Relaxed structures from a DFT study of XeF2 adsorbed on bare β-Ga2O3(010)

They can include metastable forms and reference structures, such as a clean host or a free molecule. Learned potentials proposed many of the starting structures, and made any amorphous part.

A slab (F2Ga48O72Xe), relaxed in r2SCAN+rVV10 with the first 40 atoms held:
123
Lattice="11.595 0 0 -2.9132 11.8541 0 0 0 29" pbc="T T F"
O 1.456 0.069 5.014
O 7.253 0.069 5.014
O 1.499 3.641 5.036
O 7.296 3.641 5.036
O 4.134 3.983 5
O 9.931 3.983 5
O -1.263 7.878 5.001
O 4.535 7.878 5.001
O 1.372 8.219 5.035
O 7.17 8.219 5.035
O 1.415 11.791 5.014
O 7.213 11.791 5.014
Ga 1.415 1.8 5.404
Ga 7.213 1.8 5.404
Ga -0.049 4.481 5.366
Ga 5.748 4.481 5.366
Ga 2.92 7.38 5.366
Ga 8.718 7.38 5.366
Ga 1.456 10.06 5.404
Ga 7.253 10.06 5.404
Ga 4.34 0.983 6.488
Ga 10.137 0.983 6.488
Ga 3.006 4.064 6.47
Ga 8.803 4.064 6.47
Ga -0.135 7.796 6.471
Ga 5.663 7.796 6.471
Ga -1.469 10.877 6.488
Ga 4.329 10.877 6.488
O 0.099 5.854 6.574
O 5.896 5.854 6.574
O 2.772 6.006 6.574
O 8.57 6.006 6.574
O 0.068 2.008 6.723
O 5.866 2.008 6.723
O 2.818 2.07 6.684
O 8.616 2.07 6.684
O 0.053 9.79 6.684
O 5.85 9.79 6.684
O 2.803 9.852 6.723
O 8.6 9.852 6.723
O 4.295 0.013 8.105
O 7.291 0.004 8.083
O 10.09 0 8.087
O 1.557 3.879 8.124
O 7.35 3.881 8.133
O 4.181 4.078 8.054
O 9.981 4.076 8.057
O -1.322 7.785 8.059
O 4.482 7.794 8.059
O 1.302 7.983 8.125
O 7.109 7.983 8.131
O -1.417 11.847 8.093
Ga 1.329 1.903 8.249
Ga 0.006 4.921 8.194
Ga 5.799 4.926 8.197
Ga 2.861 6.948 8.189
Ga 8.656 6.93 8.197
Ga 1.542 9.96 8.238
Ga 7.347 9.951 8.244
Ga 7.121 1.909 8.255
Ga 2.994 4.028 9.543
Ga 8.8 4.007 9.547
Ga -0.14 7.827 9.545
Ga 4.312 1.015 9.639
Ga 10.116 1.013 9.597
O 8.571 2.058 9.648
Ga 5.661 7.845 9.551
Ga -1.447 10.849 9.612
Ga 4.347 10.853 9.589
O 0.148 1.845 9.744
O 5.939 1.85 9.749
O 2.763 2.053 9.662
O 0.024 5.924 9.714
O 2.822 5.942 9.699
O 5.84 5.944 9.705
O 8.626 5.918 9.711
O 0.103 9.792 9.678
O 5.899 9.806 9.674
O 2.744 9.968 9.723
O 8.529 9.996 9.74
O 4.256 3.966 11.034
O 7.273 3.841 11.134
O 1.504 3.864 11.099
O 10.043 3.908 11.081
O -1.395 7.932 11.073
O 4.4 7.946 11.092
O 1.364 7.991 11.133
O 7.163 8.003 11.119
O 4.22 0.02 11.215
O 10.013 0.074 11.218
O -1.355 11.765 11.241
O 4.427 11.775 11.215
Ga 1.329 1.868 11.344
Ga -0.018 4.928 11.311
Ga 5.778 4.961 11.303
Ga 2.886 6.888 11.311
Ga 8.676 6.901 11.306
Ga 1.557 9.965 11.29
Ga 7.363 9.995 11.328
Ga 7.022 1.862 11.38
Ga 10.145 1.465 12.408
Ga 2.936 4.104 12.366
Ga 8.687 4.122 12.389
Ga -0.058 7.697 12.387
Ga 5.764 7.723 12.394
Ga -1.495 10.393 12.446
Ga 4.302 10.377 12.382
Ga 4.296 1.214 12.625
O 2.821 2.278 12.693
O 5.907 1.867 12.837
O 0.165 1.951 12.791
O 8.591 2.285 12.774
O 2.869 5.836 12.781
O 8.662 5.855 12.78
O -0.014 5.973 12.787
O 5.796 5.996 12.787
O 0.024 9.513 12.834
O 5.838 9.557 12.786
O 2.673 9.928 12.799
O 8.478 9.91 12.808
F 3.703 0.087 14.118
Xe 1.564 10.543 15.529
F 2.182 9.376 16.967

A slab (F2Ga48O72Xe), relaxed in r2SCAN+rVV10 with the first 40 atoms held:
123
Lattice="11.595 0 0 -2.9132 11.8541 0 0 0 29" pbc="T T F"
O 1.456 0.069 5.014
O 7.253 0.069 5.014
O 1.499 3.641 5.036
O 7.296 3.641 5.036
O 4.134 3.983 5
O 9.931 3.983 5
O -1.263 7.878 5.001
O 4.535 7.878 5.001
O 1.372 8.219 5.035
O 7.17 8.219 5.035
O 1.415 11.791 5.014
O 7.213 11.791 5.014
Ga 1.415 1.8 5.404
Ga 7.213 1.8 5.404
Ga -0.049 4.481 5.366
Ga 5.748 4.481 5.366
Ga 2.92 7.38 5.366
Ga 8.718 7.38 5.366
Ga 1.456 10.06 5.404
Ga 7.253 10.06 5.404
Ga 4.34 0.983 6.488
Ga 10.137 0.983 6.488
Ga 3.006 4.064 6.47
Ga 8.803 4.064 6.47
Ga -0.135 7.796 6.471
Ga 5.663 7.796 6.471
Ga -1.469 10.877 6.488
Ga 4.329 10.877 6.488
O 0.099 5.854 6.574
O 5.896 5.854 6.574
O 2.772 6.006 6.574
O 8.57 6.006 6.574
O 0.068 2.008 6.723
O 5.866 2.008 6.723
O 2.818 2.07 6.684
O 8.616 2.07 6.684
O 0.053 9.79 6.684
O 5.85 9.79 6.684
O 2.803 9.852 6.723
O 8.6 9.852 6.723
O 1.493 0.004 8.083
O 4.292 0 8.087
O 10.093 0.012 8.105
O 1.553 3.881 8.133
O 7.354 3.879 8.124
O 4.184 4.075 8.057
O 9.979 4.078 8.054
O -1.315 7.794 8.059
O 4.476 7.785 8.059
O 1.312 7.983 8.131
O 7.1 7.983 8.125
O 4.381 11.847 8.093
Ga 7.127 1.903 8.249
Ga 0.001 4.926 8.197
Ga 5.804 4.921 8.194
Ga 2.859 6.93 8.197
Ga 8.659 6.948 8.189
Ga 1.55 9.951 8.244
Ga 7.339 9.96 8.239
Ga 1.323 1.909 8.254
Ga 3.002 4.007 9.548
Ga 8.792 4.028 9.543
Ga 5.658 7.827 9.545
Ga 4.319 1.013 9.597
Ga 10.111 1.015 9.639
O 2.774 2.057 9.649
Ga -0.136 7.845 9.551
Ga 4.351 10.849 9.612
Ga -1.45 10.853 9.589
O 5.946 1.845 9.744
O 0.141 1.851 9.749
O 8.561 2.053 9.663
O 0.043 5.944 9.705
O 2.829 5.919 9.711
O 5.822 5.924 9.714
O 8.62 5.943 9.699
O 0.102 9.806 9.674
O 5.901 9.792 9.678
O 2.732 9.996 9.74
O 8.541 9.968 9.723
O 10.054 3.966 11.033
O 1.477 3.841 11.134
O 4.246 3.909 11.081
O 7.302 3.864 11.099
O -1.397 7.947 11.092
O 4.403 7.932 11.073
O 1.366 8.003 11.12
O 7.162 7.991 11.133
O 10.019 0.02 11.215
O 4.216 0.074 11.218
O -1.37 11.775 11.215
O 4.443 11.765 11.241
Ga 7.127 1.868 11.343
Ga 5.78 4.928 11.311
Ga -0.019 4.961 11.303
Ga 2.879 6.901 11.306
Ga 8.684 6.888 11.311
Ga 1.567 9.995 11.329
Ga 7.355 9.965 11.29
Ga 1.226 1.862 11.379
Ga 4.349 1.465 12.409
Ga 2.89 4.122 12.389
Ga 8.734 4.104 12.366
Ga -0.032 7.723 12.395
Ga 5.741 7.697 12.388
Ga -1.495 10.376 12.382
Ga 4.304 10.394 12.446
Ga 10.095 1.215 12.624
O 8.619 2.278 12.693
O 0.111 1.868 12.836
O 5.964 1.95 12.791
O 2.794 2.285 12.774
O 8.668 5.836 12.781
O 2.865 5.855 12.78
O -0.001 5.996 12.787
O 5.785 5.973 12.787
O 5.823 9.513 12.834
O 0.041 9.557 12.786
O 2.681 9.911 12.808
O 8.471 9.928 12.799
F 9.505 0.088 14.12
Xe 7.372 10.547 15.53
F 7.994 9.382 16.969

A slab (F2Ga48O72Xe), relaxed in r2SCAN+rVV10 with the first 40 atoms held:
123
Lattice="11.595 0 0 -2.9132 11.8541 0 0 0 29" pbc="T T F"
O 1.456 0.069 5.014
O 7.253 0.069 5.014
O 1.499 3.641 5.036
O 7.296 3.641 5.036
O 4.134 3.983 5
O 9.931 3.983 5
O -1.263 7.878 5.001
O 4.535 7.878 5.001
O 1.372 8.219 5.035
O 7.17 8.219 5.035
O 1.415 11.791 5.014
O 7.213 11.791 5.014
Ga 1.415 1.8 5.404
Ga 7.213 1.8 5.404
Ga -0.049 4.481 5.366
Ga 5.748 4.481 5.366
Ga 2.92 7.38 5.366
Ga 8.718 7.38 5.366
Ga 1.456 10.06 5.404
Ga 7.253 10.06 5.404
Ga 4.34 0.983 6.488
Ga 10.137 0.983 6.488
Ga 3.006 4.064 6.47
Ga 8.803 4.064 6.47
Ga -0.135 7.796 6.471
Ga 5.663 7.796 6.471
Ga -1.469 10.877 6.488
Ga 4.329 10.877 6.488
O 0.099 5.854 6.574
O 5.896 5.854 6.574
O 2.772 6.006 6.574
O 8.57 6.006 6.574
O 0.068 2.008 6.723
O 5.866 2.008 6.723
O 2.818 2.07 6.684
O 8.616 2.07 6.684
O 0.053 9.79 6.684
O 5.85 9.79 6.684
O 2.803 9.852 6.723
O 8.6 9.852 6.723
O 4.183 4.068 8.05
O 1.496 0.004 8.076
O 4.294 0.017 8.113
O 10.091 0.002 8.087
O 1.555 3.878 8.127
O 7.355 3.879 8.131
O 9.982 4.077 8.061
O -1.315 7.784 8.066
O 4.487 7.794 8.059
O 1.308 7.984 8.123
O 7.111 7.982 8.128
O 4.379 11.851 8.092
Ga 1.328 1.909 8.24
Ga 0.005 4.928 8.197
Ga 5.8 4.918 8.192
Ga 8.66 6.932 8.199
Ga 2.865 6.95 8.188
Ga 1.545 9.963 8.246
Ga 7.342 9.951 8.243
Ga 7.12 1.904 8.253
Ga 3 4.024 9.538
Ga 10.114 1.015 9.597
Ga 8.798 4.014 9.553
Ga -0.126 7.837 9.552
Ga 5.67 7.836 9.55
Ga -1.451 10.851 9.578
Ga 4.344 10.854 9.611
Ga 4.319 1 9.663
O 0.151 1.84 9.739
O 5.939 1.851 9.747
O 2.762 2.039 9.674
O 8.569 2.057 9.654
O 0.019 5.93 9.72
O 2.822 5.933 9.688
O 5.853 5.934 9.697
O 8.648 5.93 9.72
O 0.098 9.793 9.665
O 5.901 9.811 9.68
O 2.736 9.981 9.738
O 8.526 9.994 9.735
O 4.267 3.965 11.023
O 1.514 3.85 11.091
O 7.298 3.854 11.124
O 10.057 3.896 11.083
O 4.412 7.919 11.072
O -1.39 7.978 11.114
O 1.374 7.975 11.111
O 7.159 7.997 11.11
O 10.019 0.088 11.223
O -1.356 11.726 11.223
O 4.432 11.788 11.235
O 4.232 0.023 11.254
Ga 1.357 1.842 11.303
Ga -0.006 4.917 11.303
Ga 5.79 4.961 11.3
Ga 2.898 6.879 11.301
Ga 8.682 6.918 11.315
Ga 1.574 9.96 11.335
Ga 7.327 10 11.322
Ga 7.043 1.874 11.362
Ga -1.502 10.22 12.292
Ga 10.159 1.471 12.416
Ga 2.949 4.099 12.351
Ga 8.703 4.132 12.394
Ga -0.003 7.678 12.404
Ga 5.758 7.726 12.39
Ga 4.296 10.416 12.441
Ga 4.346 1.211 12.666
O 2.844 2.271 12.693
O 0.198 1.939 12.778
O 5.93 1.935 12.816
O 8.616 2.3 12.789
O 2.87 5.828 12.771
O 8.679 5.864 12.782
O -0.006 5.953 12.785
O 5.805 5.997 12.784
O 0.062 9.505 12.8
O 5.838 9.564 12.763
O 2.694 9.886 12.812
O 8.463 9.907 12.786
F 3.801 0.292 14.299
Xe 1.733 0.477 14.895
F -0.134 0.54 15.448

A slab (F2Ga48O72Xe), relaxed in r2SCAN+rVV10 with the first 40 atoms held:
123
Lattice="11.595 0 0 -2.9132 11.8541 0 0 0 29" pbc="T T F"
O 1.456 0.069 5.014
O 7.253 0.069 5.014
O 1.499 3.641 5.036
O 7.296 3.641 5.036
O 4.134 3.983 5
O 9.931 3.983 5
O -1.263 7.878 5.001
O 4.535 7.878 5.001
O 1.372 8.219 5.035
O 7.17 8.219 5.035
O 1.415 11.791 5.014
O 7.213 11.791 5.014
Ga 1.415 1.8 5.404
Ga 7.213 1.8 5.404
Ga -0.049 4.481 5.366
Ga 5.748 4.481 5.366
Ga 2.92 7.38 5.366
Ga 8.718 7.38 5.366
Ga 1.456 10.06 5.404
Ga 7.253 10.06 5.404
Ga 4.34 0.983 6.488
Ga 10.137 0.983 6.488
Ga 3.006 4.064 6.47
Ga 8.803 4.064 6.47
Ga -0.135 7.796 6.471
Ga 5.663 7.796 6.471
Ga -1.469 10.877 6.488
Ga 4.329 10.877 6.488
O 0.099 5.854 6.574
O 5.896 5.854 6.574
O 2.772 6.006 6.574
O 8.57 6.006 6.574
O 0.068 2.008 6.723
O 5.866 2.008 6.723
O 2.818 2.07 6.684
O 8.616 2.07 6.684
O 0.053 9.79 6.684
O 5.85 9.79 6.684
O 2.803 9.852 6.723
O 8.6 9.852 6.723
O 4.288 0.013 8.093
O 7.29 0.006 8.087
O 10.088 0.002 8.083
O 1.568 3.877 8.125
O 7.356 3.877 8.131
O 4.192 4.074 8.058
O 9.983 4.066 8.058
O -1.311 7.782 8.055
O 4.484 7.785 8.057
O 1.314 7.981 8.124
O 7.115 7.979 8.132
O -1.425 11.848 8.105
Ga 1.329 1.9 8.238
Ga 7.119 1.909 8.244
Ga 0.01 4.911 8.189
Ga 5.81 4.93 8.197
Ga 2.865 6.938 8.194
Ga 8.667 6.934 8.196
Ga 1.541 9.957 8.249
Ga 7.345 9.95 8.254
Ga 3.01 4.033 9.544
Ga -0.123 7.832 9.543
Ga 5.666 7.852 9.548
Ga 4.317 1.011 9.612
Ga 10.118 1.007 9.588
Ga 8.805 4.015 9.551
O 5.895 9.803 9.65
Ga -1.442 10.845 9.639
Ga 4.349 10.847 9.597
O 0.127 1.892 9.723
O 5.937 1.863 9.74
O 2.767 2.068 9.678
O 8.567 2.054 9.674
O 0.048 5.917 9.699
O 2.846 5.936 9.714
O 5.839 5.941 9.711
O 8.625 5.915 9.705
O 0.107 9.807 9.663
O 2.722 10.015 9.744
O 8.527 10.009 9.748
O -1.386 7.894 11.033
O 1.506 3.869 11.133
O 4.265 3.928 11.073
O 7.301 3.857 11.119
O 10.065 3.913 11.092
O 1.366 7.996 11.099
O 4.421 7.951 11.081
O 7.191 8.018 11.133
O 4.225 0.095 11.241
O 10.038 0.085 11.215
O -1.35 11.84 11.214
O 4.452 11.786 11.219
Ga 1.313 1.895 11.289
Ga 7.101 1.865 11.329
Ga -0.016 4.971 11.311
Ga 5.789 4.959 11.306
Ga 2.888 6.931 11.31
Ga 8.687 6.899 11.302
Ga 1.541 9.992 11.343
Ga 7.441 9.998 11.377
Ga 4.364 1.465 12.447
Ga 10.162 1.484 12.381
Ga 8.7 4.138 12.394
Ga 2.928 4.162 12.387
Ga 5.778 7.737 12.389
Ga -0.066 7.756 12.366
Ga 4.319 10.394 12.409
Ga -1.427 10.644 12.623
O 0.049 9.582 12.693
O 0.196 1.931 12.798
O 5.986 1.95 12.808
O 2.845 2.347 12.835
O 8.627 2.303 12.786
O 2.884 5.887 12.787
O 8.669 5.864 12.787
O 0 6.024 12.781
O 5.803 6.005 12.78
O 5.873 9.575 12.774
O 2.704 9.91 12.791
O 8.557 9.992 12.835
F -0.835 11.772 14.118
Xe 1.291 1.305 15.53
F 0.661 2.462 16.972

A slab (F2Ga48O72Xe), relaxed in r2SCAN+rVV10 with the first 40 atoms held:
123
Lattice="11.595 0 0 -2.9132 11.8541 0 0 0 29" pbc="T T F"
O 1.456 0.069 5.014
O 7.253 0.069 5.014
O 1.499 3.641 5.036
O 7.296 3.641 5.036
O 4.134 3.983 5
O 9.931 3.983 5
O -1.263 7.878 5.001
O 4.535 7.878 5.001
O 1.372 8.219 5.035
O 7.17 8.219 5.035
O 1.415 11.791 5.014
O 7.213 11.791 5.014
Ga 1.415 1.8 5.404
Ga 7.213 1.8 5.404
Ga -0.049 4.481 5.366
Ga 5.748 4.481 5.366
Ga 2.92 7.38 5.366
Ga 8.718 7.38 5.366
Ga 1.456 10.06 5.404
Ga 7.253 10.06 5.404
Ga 4.34 0.983 6.488
Ga 10.137 0.983 6.488
Ga 3.006 4.064 6.47
Ga 8.803 4.064 6.47
Ga -0.135 7.796 6.471
Ga 5.663 7.796 6.471
Ga -1.469 10.877 6.488
Ga 4.329 10.877 6.488
O 0.099 5.854 6.574
O 5.896 5.854 6.574
O 2.772 6.006 6.574
O 8.57 6.006 6.574
O 0.068 2.008 6.723
O 5.866 2.008 6.723
O 2.818 2.07 6.684
O 8.616 2.07 6.684
O 0.053 9.79 6.684
O 5.85 9.79 6.684
O 2.803 9.852 6.723
O 8.6 9.852 6.723
O 4.203 4.084 8.027
O 10 4.083 8.028
O -1.332 7.777 8.029
O 4.465 7.776 8.028
O 4.303 0.014 8.1
O 10.101 0.014 8.098
O 1.559 3.872 8.108
O 7.357 3.872 8.107
O 1.311 7.988 8.107
O 7.109 7.988 8.107
O -1.432 11.846 8.098
O 4.366 11.846 8.099
Ga 0.02 4.923 8.186
Ga 5.819 4.923 8.186
Ga 2.85 6.936 8.186
Ga 8.648 6.937 8.186
Ga 1.328 1.89 8.289
Ga 7.125 1.89 8.288
Ga 1.543 9.97 8.288
Ga 7.34 9.97 8.289
Ga 3.018 3.994 9.501
Ga 8.814 3.995 9.503
Ga -0.146 7.866 9.503
Ga 5.65 7.866 9.502
O 2.801 2.08 9.595
O 8.597 2.08 9.595
O 0.07 9.78 9.595
O 5.867 9.779 9.594
Ga 4.3 0.994 9.664
Ga 10.098 0.995 9.66
O 2.816 5.903 9.679
O 8.616 5.904 9.68
O 0.052 5.957 9.68
O 5.852 5.957 9.679
Ga -1.43 10.865 9.66
Ga 4.368 10.865 9.662
O 0.115 1.867 9.762
O 5.912 1.868 9.759
O 2.756 9.992 9.76
O 8.553 9.992 9.762
O 4.209 4.007 11.046
O 10.008 4.004 11.048
O -1.339 7.857 11.049
O 4.459 7.854 11.046
O 1.406 3.857 11.125
O 7.206 3.86 11.12
O 1.464 8 11.121
O 7.263 8.002 11.124
O 1.572 0.026 11.231
O 7.365 0.026 11.235
O 1.304 11.834 11.238
O 7.096 11.833 11.231
Ga -0.052 4.982 11.265
Ga 5.746 4.983 11.265
Ga 2.923 6.876 11.265
Ga 8.721 6.877 11.266
Ga 1.067 1.894 11.469
Ga 6.865 1.896 11.462
Ga 1.805 9.963 11.466
Ga 7.602 9.966 11.468
Ga 2.864 4.078 12.34
Ga 8.66 4.08 12.34
Ga 0.009 7.78 12.341
Ga 5.805 7.781 12.339
Ga 4.041 1.119 12.708
Ga 9.837 1.12 12.699
O 2.644 2.309 12.7
O 8.439 2.309 12.7
O 0.23 9.551 12.7
O 6.026 9.551 12.699
Ga -1.17 10.739 12.699
Ga 4.627 10.74 12.704
O -0.157 1.874 12.849
O 5.635 1.895 12.837
O 2.858 5.832 12.771
O 8.655 5.833 12.772
O 0.015 6.027 12.772
O 5.811 6.027 12.771
O 3.034 9.966 12.841
O 8.824 9.986 12.849
F 2.883 0.003 13.772
F 8.692 0.003 13.774
Xe 5.717 0.07 15.957

A slab (F2Ga48O72Xe), relaxed in r2SCAN+rVV10 with the first 40 atoms held:
123
Lattice="11.595 0 0 -2.9132 11.8541 0 0 0 29" pbc="T T F"
O 1.456 0.069 5.014
O 7.253 0.069 5.014
O 1.499 3.641 5.036
O 7.296 3.641 5.036
O 4.134 3.983 5
O 9.931 3.983 5
O -1.263 7.878 5.001
O 4.535 7.878 5.001
O 1.372 8.219 5.035
O 7.17 8.219 5.035
O 1.415 11.791 5.014
O 7.213 11.791 5.014
Ga 1.415 1.8 5.404
Ga 7.213 1.8 5.404
Ga -0.049 4.481 5.366
Ga 5.748 4.481 5.366
Ga 2.92 7.38 5.366
Ga 8.718 7.38 5.366
Ga 1.456 10.06 5.404
Ga 7.253 10.06 5.404
Ga 4.34 0.983 6.488
Ga 10.137 0.983 6.488
Ga 3.006 4.064 6.47
Ga 8.803 4.064 6.47
Ga -0.135 7.796 6.471
Ga 5.663 7.796 6.471
Ga -1.469 10.877 6.488
Ga 4.329 10.877 6.488
O 0.099 5.854 6.574
O 5.896 5.854 6.574
O 2.772 6.006 6.574
O 8.57 6.006 6.574
O 0.068 2.008 6.723
O 5.866 2.008 6.723
O 2.818 2.07 6.684
O 8.616 2.07 6.684
O 0.053 9.79 6.684
O 5.85 9.79 6.684
O 2.803 9.852 6.723
O 8.6 9.852 6.723
O 4.203 4.083 8.026
O 10.001 4.084 8.025
O -1.332 7.776 8.026
O 4.466 7.776 8.027
O 4.304 0.013 8.096
O 10.101 0.014 8.098
O 1.56 3.871 8.104
O 7.357 3.872 8.104
O 1.311 7.988 8.104
O 7.108 7.989 8.104
O -1.432 11.846 8.098
O 4.365 11.847 8.096
Ga 0.022 4.923 8.185
Ga 5.819 4.922 8.186
Ga 2.85 6.937 8.186
Ga 8.647 6.937 8.185
Ga 1.328 1.889 8.293
Ga 7.126 1.89 8.295
Ga 1.542 9.97 8.295
Ga 7.34 9.971 8.293
Ga 3.018 3.993 9.503
Ga 8.817 3.993 9.502
Ga -0.148 7.867 9.502
Ga 5.65 7.867 9.503
O 2.804 2.08 9.592
O 8.602 2.08 9.591
O 0.066 9.78 9.591
O 5.865 9.78 9.592
Ga 4.301 0.992 9.663
Ga 10.098 0.991 9.666
O 2.818 5.904 9.678
O 8.613 5.903 9.678
O 0.055 5.957 9.678
O 5.851 5.956 9.678
Ga -1.43 10.869 9.666
Ga 4.367 10.868 9.663
O 0.114 1.868 9.76
O 5.912 1.869 9.762
O 2.757 9.991 9.762
O 8.554 9.992 9.76
O 4.207 4.008 11.047
O 10.004 4.011 11.045
O -1.335 7.849 11.045
O 4.461 7.852 11.047
O 1.409 3.859 11.119
O 7.203 3.857 11.123
O 1.465 8.003 11.123
O 7.26 8.001 11.119
O 1.561 0.026 11.24
O 7.364 0.027 11.232
O 1.304 11.833 11.232
O 7.107 11.834 11.24
Ga -0.052 4.98 11.261
Ga 5.745 4.98 11.261
Ga 2.924 6.88 11.261
Ga 8.721 6.88 11.261
Ga 1.064 1.893 11.469
Ga 6.861 1.89 11.475
Ga 1.808 9.97 11.474
Ga 7.604 9.967 11.469
Ga 2.861 4.077 12.339
Ga 8.659 4.077 12.338
Ga 0.009 7.783 12.338
Ga 5.808 7.783 12.339
Ga 4.04 1.12 12.698
Ga 9.838 1.121 12.707
O 2.639 2.308 12.701
O 8.438 2.309 12.702
O 0.23 9.55 12.702
O 6.029 9.552 12.701
Ga -1.169 10.739 12.707
Ga 4.628 10.74 12.698
O -0.167 1.904 12.84
O 2.852 5.836 12.773
O 8.649 5.836 12.772
O 0.019 6.024 12.772
O 5.816 6.024 12.773
O 8.836 9.956 12.84
O 5.637 1.88 12.853
O 3.032 9.98 12.853
F 2.9 0.002 13.772
F 8.681 0.004 13.772
Xe 11.585 0 15.939
